{"compound": "RuNbO5", "space_group": "Cc", "method": "r2SCAN+rVV10", "V/N [Å^3/atom]": 11}
{"compound": "Ca2MnCuZn2Si2", "space_group": "Pmmn", "method": "DFT (r2SCAN)", "magnetization M [μB/atom]": 0.0}
{"compound": "NiOs2O6", "space_group": "P42/mnm", "method": "r2SCAN+U", "ΔE vs. competing phases [meV per atom]": -50}
{"compound": "Mo2Te3", "space_group": "P-1", "method": "r2SCAN+rVV10", "magnetization M [μB/atom]": 0.0}
{"compound": "K2Mn7Fe4O20(OH)2", "space_group": "C2/m", "method": "r2SCAN+U", "largest local moment [μB]": 3.91, "saturation magnetic polarisation Js [T]": 0.34, "energetic preference for ferromagnetism over the lowest-lying alternative ordering [meV per magnetic atom]": -44}
{"compound": "FeCoGe4", "space_group": "P4/nbm", "method": "DFT (r2SCAN)", "magnetization M [μB/atom]": 0.0}
{"compound": "Rh4PtZn4Ge", "space_group": "R-3m", "method": "DFT (r2SCAN)", "mass density [g cm⁻³]": 11.60, "ΔE vs. competing phases [meV per atom]": -1, "cohesion energy [eV per atom]": 4.30, "total density of states (TDOS) at EF [per eV per atom]": 0.26}
{"compound": "Y2Fe3CoSi4", "space_group": "P-4m2", "system": "double counting: fixed, bands: r2scan, kelvin: 600", "method": "r2SCAN+DMFT at 600 K with a fixed double counting, paramagnetic", "DMFT-calculated electronic gap of the paramagnet [eV]": 0.0, "DMFT long-time local moment along one axis in the paramagnetic state, maximum over sites [μB]": 0.92, "maximum DMFT instantaneous local moment √⟨m_z²⟩ [μB]": 1.93}
{"compound": "Be3(BO3)(CO3)(OH)", "space_group": "P1", "method": "hybrid DFT (HSE06)", "ΔHf [eV per atom]": -2.2}
{"compound": "Ta2ON2", "space_group": "Cmc21", "method": "r2SCAN+rVV10", "magnetization M [μB/atom]": 0.0}
{"compound": "Bi2PN", "space_group": "P2", "method": "r2SCAN+rVV10", "calculated E_gap [eV]": 0.0}
{"compound": "FePd2Be3", "space_group": "P4/mmm", "system": "double counting: fixed, bands: pbesol, kelvin: 600", "method": "PBEsol+DMFT at 600 K with a fixed double counting, paramagnetic", "DMFT-calculated electronic gap of the paramagnet [eV]": 0.0, "mass enhancement m*/m from DFT+DMFT": 1.88, "DMFT Sommerfeld coefficient Cel/T per formula unit [mJ/(mol K²)]": 22.5, "DMFT long-time local moment along one axis in the paramagnetic state, maximum over sites [μB]": 0.81, "maximum DMFT instantaneous local moment √⟨m_z²⟩ [μB]": 1.74}
{"compound": "La4CoFeTi2Ge2N6", "space_group": "P-4m2", "method": "DFT (PBEsol)", "modulus of rigidity [GPa]": 68, "modulus of elasticity [GPa]": 173}
{"compound": "CaCo3Cu5", "space_group": "Imm2", "method": "DFT (r2SCAN)", "largest local moment [μB]": 1.95, "saturation magnetic polarisation Js [T]": 0.50, "Fermi-level spin polarization magnitude [%]": 44, "energetic preference for ferromagnetism over the lowest-lying alternative ordering [meV per magnetic atom]": 13}
{"compound": "Ba2CaMnSe4", "space_group": "Pnma", "method": "DFT (r2SCAN)", "ΔHf [eV per atom]": -2.0}
{"compound": "SrIr5Ge3", "space_group": "Cmcm", "method": "DFT (r2SCAN)", "magnetization M [μB/atom]": 0.0}
{"compound": "PtF2", "space_group": "P21/c", "method": "UppASD on a fit to orders in HSE06", "antiferromagnetic ordering temperature T_N taken for the spin dynamics [K]": 451, "highest magnon frequency at 300 K [THz]": 22.4, "linewidth of the highest spin-wave mode at T = 300 K [THz]": 1.9}
{"compound": "LuOsPd", "space_group": "P1", "method": "DFT (r2SCAN)", "ΔHf [eV per atom]": -0.6}
{"compound": "La2Si2Sb", "space_group": "R-3m", "method": "DFT (r2SCAN)", "mass density [g cm⁻³]": 5.65, "cohesion energy [eV per atom]": 4.91, "total density of states (TDOS) at EF [per eV per atom]": 0.421}
{"compound": "CaY3H8", "space_group": "Pm-3m", "method": "DFT (r2SCAN)", "mass density [g cm⁻³]": 3.63, "ΔE vs. competing phases [meV per atom]": 21, "cohesion energy [eV per atom]": 3.51, "total density of states (TDOS) at EF [per eV per atom]": 0.26}
{"compound": "HfAl3Si", "space_group": "Immm", "method": "DFT (r2SCAN)", "ΔHf [eV per atom]": -0.3}
{"compound": "BeCN2", "space_group": "I-42d", "method": "hybrid DFT (HSE06)", "calculated smallest direct gap [eV]": 5.82}
{"compound": "Rb3Y(AsO4)2", "space_group": "P-3m1", "method": "a fit to the RPA's screening (on r2SCAN's bands)", "inverse screening length [Å⁻¹]": 1.35}
{"compound": "CuNi2O4", "space_group": "P-1", "method": "r2SCAN+U+rVV10", "modulus of rigidity [GPa]": 52, "modulus of elasticity [GPa]": 137}
{"compound": "ScClF6", "space_group": "Cmcm", "method": "hybrid DFT (HSE06)", "calculated E_gap [eV]": 5.4}
{"compound": "CoTi7N8", "space_group": "Fm-3m", "method": "DFT (r2SCAN)", "remark": "the magnetic order is undecided", "magnetization M [μB/atom]": 0.2}
{"compound": "NiSb2Te5", "space_group": "I4/mmm", "method": "r2SCAN+rVV10", "mass density [g cm⁻³]": 7.16, "ΔE vs. competing phases [meV per atom]": 224, "cohesion energy [eV per atom]": 2.83, "total density of states (TDOS) at EF [per eV per atom]": 0.51}
{"compound": "HfNb3Fe8", "space_group": "P3m1", "method": "DFT (r2SCAN)", "modulus of rigidity [GPa]": 93, "modulus of elasticity [GPa]": 235}
{"compound": "Cu6WO6F6 (11-23) surface", "space_group": "R-3", "method": "DFT (r2SCAN)", "surface energy [J m⁻²]": 0.6}
{"compound": "CuSnCl3", "space_group": "R-3c", "method": "hybrid DFT (HSE06)", "calculated smallest direct gap [eV]": 3.11, "calculated fundamental gap including spin–orbit effects [eV]": 2.94}
{"compound": "AgGaTeS", "space_group": "Cc", "method": "DD-r2SCANH with spin-orbit coupling", "calculated E_gap [eV]": 1.8}
{"compound": "La2FeTe4", "space_group": "P21/m", "method": "DFT (r2SCAN)", "mass density [g cm⁻³]": 6.74, "ΔE vs. competing phases [meV per atom]": 40, "cohesion energy [eV per atom]": 4.44, "total density of states (TDOS) at EF [per eV per atom]": 0.22}